- cubic BN (F-43m), interstitial Fe (Fe_i): DFT-HSE06 dNN(Fe–B) at q = +2 1.81 Å, dNN(Fe–B) at q = +1 1.77 Å, dNN(Fe–B) at q = 0 1.77 Å, dNN(Fe–N) at q = -1 1.68 Å